La5AlSi2O13 [Pm] | DFT-r2SCAN | r²SCAN energy gap without spin-orbit interaction 4.93 eV
Tl2B4O7 [P-1] | DFT-r2SCAN | r²SCAN energy gap without spin-orbit interaction 3.60 eV
PbGaTaO5 [C2/c] | DFT-r2SCAN | r²SCAN energy gap without spin-orbit interaction 3.25 eV
La3CuSiS7 [P63] | DFT-r2SCAN | r²SCAN energy gap without spin-orbit interaction 2.03 eV
K3BeZr6Cl15 [C2/c] | DFT-r2SCAN | r²SCAN energy gap without spin-orbit interaction 1.12 eV
C14H10O2N2Br2 [P-1] | DFT-r2SCAN | r²SCAN energy gap without spin-orbit interaction 1.91 eV
BeO [Pm-3n] | DFT-r2SCAN | r²SCAN energy gap without spin-orbit interaction 5.80 eV; vs lab value: BeO (P63mc): band gap = 10.59 eV (ground-state structure, not zinc-blende)
KScCl4 [Pbcn] | DFT-r2SCAN | r²SCAN energy gap without spin-orbit interaction 4.41 eV